DFT results

1. otherwise H-covered Si(001)-2×1, with its top layer of Ge, reaction PHC(CH3)3* → PH2* + CH2C(CH3)2(g) (β-hydride elimination; the group's β H atom goes to the P atom that bore the alkyl) at the two atoms of one dimer (Ge-PHC(CH3)3 and Ge-H), 2.36 nm² cell: ωB97M-V//r2SCAN+rVV10 (remark: not checked against measurements) reaction energy ΔE_r to the isolated products 1.20 eV, reaction energy to the adsorbed products, before desorption 0.96 eV, energy of desorption of the gaseous product 0.24 eV
2. amorphous mixed oxide of indium, gallium and zinc in the atomic proportions 3:1:2, In atom (neighbours O at 2.06, 2.10, 2.13 and 2.19 Å; nearest metal Ga at 2.78 Å; 1.98 Å from the defect) at an O vacancy (charge +1; the missing O was bonded to 1 In, 1 Ga and 2 Zn; nearest metals Ga at 1.8 Å, In at 2.0 Å, Zn at 2.6 Å, Zn at 2.8 Å and Zn at 2.9 Å): LAK on r2SCAN geometries (remark: a learned potential made the glass; the structure isn't a minimum in HSE06; this form is never the stable one in HSE06) spin-up minus spin-down s-electron count in the atomic PAW sphere 0.028 electrons, p component of the local spin magnetization in the PAW sphere 0.047 electrons, local d spin magnetization in the PAW sphere 0.020 electrons
3. the reaction W(CH3)4* → W(CH3)3* + CH3* on Si-terminated tetragonal WSi2(112): optB88-vdW//rev-vdW-DF2 (remark: this method puts whole depositions too far uphill) ΔE_r (each adsorbed species calculated separately) -1.20 eV
4. added Ru atom in a-Y2Si2O7, charge: 0, configurational average over supercells: r2SCAN (remark: a learned potential made the glass; a saddle is unconfirmed) Bader charge of Ru at the transition state of migration 0.06 e, M_tot at the migration TS 0 μ_B, distance between Ru and the closest neighboring atom in the activated state of migration 2.04 angstrom, strain energy of the glass at the transition state of migration 1.96 eV